Simulation summary

wurtzite GaN, boron–cadmium complex (B_Ga–Cd_Ga), charge 0, spin 1/2, about C1 symmetry, nucleus: Ga with 4 N at 1.94 to 2.00 Å, 3.28 Å from the atom with the most spin
functional: DD-PBE0 on HSE06 geometries
quadrupole coupling eQVzz/h of ⁶⁹Ga: 7.20 MHz
net spin on the atom (in its Voronoi cell): -0.002 electrons